Simulation summary

yttrium copper zinc phosphide YCuZnP₂ (P3m1), neutral vacant P site (VP) (next to 1 Cu and 3 Zn), 30 atoms per supercell, pure elements as reference by DFT-LDA (remark: doubtful: it includes the strain energy of another functional's geometry) → defect formation energy 3.06 eV
lead telluride PbTe (Fm3̄m), (110) surface, t_film = 9.0 Å by r2SCAN+rVV10 → calculated lowest direct bandgap 1.217 eV; vs lab value: bulk PbTe (rocksalt, Fm-3m): smallest direct gap 0.32 eV (300 K)
Li₅Al₄ intermetallic (P3̄m1), (101̄0) surface, t_film = 11.5 Å by DFT (PBE) (remark: doubtful: it includes the strain energy of another functional's geometry) → surface energy per unit area 1.01 J/m^2
HfZrS4 (P21/m), sheet, 1 layer by PBE+D3(BJ) → average nearest-neighbour interatomic distance 2.546 Å, z_max − z_min of the atomic positions 2.932 Å, unit-cell parameter a 3.632 Å, unit-cell parameter b 12.56 Å
ordered Ga₀.₅Al₀.₅Bi (P3m1) by DFT (PBEsol) → mean atomic volume 31.9 Å³ per atom
rhenium nitride Re₃N (P6̄m2), (112̄0) surface, t_film = 5.6 Å by rev-vdW-DF2 → vacuum work function 4.94 eV
Re4As6S3 (R3m), Nb substituting for Re (next to 3 As, 3 Re and 3 S), 1 in 8 by DFT (PBEsol) → substitution energy E_sub -0.19 eV
GaSe, neutral Se vacancy in a sheet, 36-atom cell by DFT (PBEsol) → ionization potential 5.52 eV